DFT results

| formula | space group | case | method | remark | result |
|---|---|---|---|---|---|
| ZrB2 | P6/mmm | diffusion of interstitial gold | optB86b-vdW on r2SCAN geometries | not checked against measurements; may not be converged with the cell's size; a lower path may be missing | transition-state solution energy of Au, highest saddle, vs. elemental bulk Au 13.57 eV |
| HfB2 | P6/mmm | diffusion of interstitial cobalt | RPBE on r2SCAN geometries | not checked against measurements; may not be converged with the cell's size | transition-state solution energy of Co, highest saddle, vs. elemental bulk Co 8.19 eV |
| Ta | P42/mnm | Zn migration by the interstitial mechanism | optB86b-vdW on r2SCAN geometries | not checked against measurements | transition-state solution energy of Zn, highest saddle, vs. elemental bulk Zn 3.65 eV |